Computed values

Y in place of Hf paired with a vacancy of O at the 180° domain wall on (110) in polar orthorhombic (Pca21) Hf0.5Zr0.5O2 (with the tetragonal pattern reversed and the polar layers in register, cations ordered in planes that alternate along c, charge +1, defect at (0, 0, 0) and (0.25, -0.25, 0.25) of the non-polar parent's cell, 3-fold O site, one defect per 74 Å² of wall, wall moving with oxygen crossing the cation plane) was studied in r2SCAN on r2SCAN+rVV10 geometries (remark: not checked against measurements; depends on the cell's width), where its DW migration barrier, defect-free, same wall area equals 0.262 eV.
The band of the Si-Cl stretch of Cl bonded to Si (one mode per cell) at the reacting site after the step SiHCl3(g) → SiHCl2* + Cl* (at the two atoms of one dimer (bare Si and bare Si)) on otherwise Cl-covered Si(001)-2×1 (2.4 nm² cell) was studied in rev-vdW-DF2 (remark: the product may have lower forms), where its mean bond distance of the stretching bonds equals 2.080 angstrom.
Within hybrid DFT (HSE06), Cu on Mo's site in 2H-MoTe2 (space group P63/mmc) (remark: this charge state isn't settled) is found to have a nearest-neighbour distance dNN of Cu (neighbour: Te), charge -2 of 2.50 angstrom, a Cu off-site displacement, q = -2 of 1.00 angstrom, a nearest-neighbour distance dNN of Cu (neighbour: Te), charge -4 of 2.49 angstrom and a Cu off-site displacement, q = -4 of 1.01 angstrom.
the Al(001)/P4mm-BaTiO3(001)/Al(001) junction in short circuit (17 cation planes thick, ending in BaO, fcc Al strained to fit the film, started as one domain, polarity named as it started) was studied in LDA on r2SCAN+rVV10 geometries (remark: not checked against measurements; the film split into two opposed domains, so its polarization and field are only means; an electrode reconstructed; sensitive to spin; carriers spilled into the film in r2SCAN+rVV10, so barriers and fields reflect a pinned band edge, not the interface; rough, as the potential in the film isn't linear), where its through-thickness electric field in the film (positive along P, negative against it) equals 0.0 MV/cm.
An O atom (bonded to 2 In and 2 Zn at 1.95 to 2.25 Å) in amorphous InZnO_x (In/Zn = 1/5) (quenched sample no. 6, free of defects) was studied in LAK on r2SCAN geometries (remark: such values missed their lab check; a learned potential made the glass; the sign means little, as η is near 1), where its ¹⁷O quadrupole coupling C_Q (eQV_zz/h) equals -2.02 MHz.
Fe at the La position in A-type La2O3 (charge +1, spin 3, about Cs symmetry, nucleus: O with 1 Fe at 1.90 Å and 3 La at 2.49 to 2.67 Å, 1.9 Å from the atom with the most spin, mean of 2 alike) was studied in hybrid DFT (HSE06), where its a_iso(¹⁷O) equals -8.95 MHz, its A_dip(¹⁷O) (A∥ = A_iso + 2A_dip) equals 1.09 MHz, its spin density integrated over the atom's Voronoi cell equals 0.228 electrons, its l = 0 projected spin population in the atom's PAW sphere equals 0.007 electrons and its net p-electron spin within the atom's projector augmented-wave sphere equals 0.185 electrons.
the P-4m2 phase of Si3Ge with thallium substituted for 6.25% of its germanium atoms (7.5×10²⁰ dopants per cm³) (chemically ordered alloy, periodic neutral impurities, r2SCAN lattice of the undoped host, spin-orbit coupling neglected) was studied in LAK on r2SCAN geometries (remark: the same calculation in HSE06 missed its lab check; the mass is rough, as the band is strongly mixed), where its hole conductivity effective mass equals 0.373 m_e and its unscreened plasma frequency equals 1.67 eV.
SiH4/Si-terminated NbSi2(10-12) with an Br precoverage of 6.5 nm⁻² (simulation cell of 1.53 nm² in the surface plane) was studied in r2SCAN+rVV10//rev-vdW-DF2 (remark: the same calculation in rev-vdW-DF2 missed its lab check on clean surfaces; the surface itself rearranges), where its chemisorption or physisorption energy (negative if bound) equals -0.21 eV.
Within r2SCAN+rVV10, GaN:Be,Zr (8.33 and 8.33 cat%, respectively), layered hexagonal structure with the layers fixed flat (unstressed, disorder represented by a single Ga40Be4Zr4N48 quasirandom cell) (remark: not checked against measurements) is found to have a lattice constant a of 3.298 angstrom and a unit-cell edge c of 4.762 angstrom.
A defect pair of C at the B position and Si at the B position in h-BN (at the measured lattice, charge +1, spin 1/2, about C1 symmetry, nucleus: Si with 3 N at 1.68 to 1.74 Å, part of the defect and with the most spin) was studied in hybrid DFT (HSE06), where its spin density integrated over the atom's Voronoi cell equals 0.572 electrons, its l = 0 projected spin population in the atom's PAW sphere equals 0.100 electrons, its net p-electron spin within the atom's projector augmented-wave sphere equals 0.178 electrons and its d-orbital spin population in the atom's PAW sphere equals 0.011 electrons.
Boron trapped by the titanium vacancy in Ti2CN (space group I4_1/amd) (B with 1 N and 2 C neighbors) was studied in DFT (r2SCAN), where its shortest B-N interatomic distance equals 1.52 angstrom, its shortest B-C interatomic distance equals 1.61 angstrom and its off-centre distance of boron from the closest ideal titanium site (vacated) equals 0.97 angstrom.
Within DD-r2SCAN, B on C's site next to a vacancy of Si in 4H-SiC (space group P63mc) (on the hexagonal site of Si and the quasi-cubic site of C, net spin 1 μB at charge 0 and 2 μB at charge -1, in a metastable form at charge 0) (remark: the same atoms are lower as another defect; may be a broken-symmetry spin state; such barriers missed their lab check, and real ones can be far lower) is found to have a Marcus activation energy for hole capture by the defect in charge state -1 of 0.85 eV.